Computed values

Calculations on the reaction Hf(NMe2)4 → HfC8H24N4(H)* (in which the surface's O-H bond parts, with what it took from the surface in brackets; Hf(NMe2)4 = tetrakis(dimethylamido)hafnium) at a full inhibitor layer of 3-hexyne (bound by hexyne + H* → C6H11*; 2.5 per nm²), less one molecule per cell, on amorphous HfO$_2$ with 6.7 OH per 100 Å² of surface (at a gas pressure of 10 Pa, in a 1.19 nm² simulation cell) with transition-state theory on r2SCAN+rVV10 (remark: not checked against measurements; an unconfirmed saddle; one patch of a glass that a learned potential made; with estimated vibrations) yield a log10 of the frequency factor for reaction of the adsorbed molecule in s⁻¹ at 250 °C of 9.9 and a decadic logarithm of the rate coefficient in s⁻¹ for reaction out of the adsorbed state at 250 °C of 9.7.
With r2SCAN+rVV10, we obtain for the etch step (*Si)3SiH + HF(g) + H2O(g) → (*Si)2SiHF + *SiH + H2O(g) (HF breaking the Si-Si back bond, with H2O as the proton's relay) on Si(111), with one H on each top Si atom (1.15 nm² cell) a r(Si-F) at the TS, bond formed of 1.78 Å, a r(O-H) at the TS, bond formed of 0.99 Å, a r(Si-H) at the TS, bond formed of 1.84 Å, a F-H separation at the saddle point (bond broken in the reaction) of 1.66 Å, an O-H separation at the saddle point (bond broken in the reaction) of 1.35 Å and a r‡(Si-Si), bond cleaved in the reaction of 2.58 Å.
Calculations on wurtzite AlN with 4.17% of the anions replaced by P (Al$_{48}$P$_2$N$_{46}$ supercell, zero stress) with DFT (PBEsol) (remark: the same calculation in HSE06 missed its lab check) yield a calculated E$_g$ (counting any defect levels) of 3.4 eV.
Calculations on Br⁺ fragment ion production via e⁻ + RuOBr$_4$ → RuOBr$_3$ + Br⁺ + 2e⁻ in the gas phase with PBE0-D3(BJ)//ωB97X-D3(BJ) (remark: not checked against measurements) yield an E$_{th}$ (thermochemical, 0 K) of 12.87 eV.
With HSE06 hybrid DFT, we obtain for a nitrogen-on-oxygen antisite defect (N$_{O}$) in sinoite (Si$_2$N$_2$O) (charge 0, spin 1/2, about Cs symmetry, nucleus: N with 3 Si at 1.72 Å, 2.65 Å from the atom with the most spin, mean of 2 alike) an atomic p spin population ρ$_p$ (PAW sphere) of 0.037 electrons.
Calculations on the band of the symmetric Si-C stretch of CH3 bonded to Si (mixed with the motion of the slab's own bonds; one mode per cell) at the reacting site after the step O-H* + SiMe3(NMe2) → O-SiMe2(NMe2)* + CH4 on SiO$_2$ (amorphous, surface OH: 4.1 nm⁻²) (cell area 1.5 nm²) with DFT (PBEsol) (remark: not checked against measurements; one small patch, and a learned potential made the glass; the product may have lower forms; less sure, as it couples to atoms that were held; rough, from few k-points) yield an integrated IR absorption intensity per cell, summed over both in-plane polarisations of 22 km/mol.
With LAK on r2SCAN geometries, we obtain for a Zn atom (neighbours O at 2.00, 2.01, 2.03, 2.31, 2.33 and 2.45 Å; nearest metal Zn at 2.81 Å; 4.63 Å from the defect) at an O vacancy (charge +1; the missing O was bonded to 2 In and 1 Zn; nearest metals Zn at 1.7 Å, In at 1.8 Å, In at 2.3 Å, In at 3.3 Å and Zn at 3.6 Å) in a-InZnO (In:Zn = 1:2) (remark: not checked against measurements; a learned potential made the glass; the isotropic part lacks core polarization; this form is never the stable one in HSE06) an isotropic HFCC of ⁶⁷Zn of 5.6 MHz, a ⁶⁷Zn hyperfine tensor eigenvalue closest to zero of 5.1 MHz, a principal value of A(⁶⁷Zn) with the second-largest magnitude of 5.2 MHz and a largest-magnitude principal value of the ⁶⁷Zn hyperfine tensor of 6.5 MHz.
Calculations on the second intermediate in the aqueous cleavage of the Si-N bond of Si(OSiH3)3-NHSiH3 (a cluster model of silicon oxynitride) by OH⁻ (3 further explicit waters, etchant at 1 mol/L, associative path; at this point: adduct) with B3LYP-D4/C-PCM yield a distance between the central Si and the leaving N of 2.022 Å.